Simulation summary

crystal  space group  system  method  average electron effective mass [m0]
Ba3SrTa2O9  P-3m1  +2% biaxial strain in the (11-20) plane, other dimensions held  PBEsol  0.71
InGaY2N4  Pm  -  PBEsol  0.12
ScGe2SbTe5  P3m1  -  rev-vdW-DF2  0.25
rhombohedral Sn3ZnO4  R3m, #160  at 0.5 GPa  LDA  0.64